Task: estimate the PBE+U result for Y4AgNiO8 (space group Cmmm).
Answer: cell length a 5.517 Å, lattice parameter b 12.06 Å and cell length c 5.545 Å

Task: estimate the r2SCAN result for Cs2Pb2BrCl5 (space group I4/mmm).
Answer: cell length a 8.014 Å, cell length c 11.62 Å, density 4.173 g/cm3 and mean nearest-neighbor separation 3.083 Å